DFT results

## As_Si in the film at the a-Ti0.62Si0.38/Si interface (sample 1, site 8, neighbors: 6 Ti, 2 Si)
r2SCAN (our DFT code, on VASP's structure) results
segregation energy relative to the bulk: -0.68 eV
shift in the Schottky barrier for electrons: -0.036 eV

## wide model 1 of the a-Ti0.50Si0.50/Si interface with B_Si in plane 4 (site 1, 4 Si in the first shell)
r2SCAN (our DFT code, unrelaxed) results
segregation energy relative to the bulk: -0.75 eV
shift in the Schottky barrier for electrons: 0.293 eV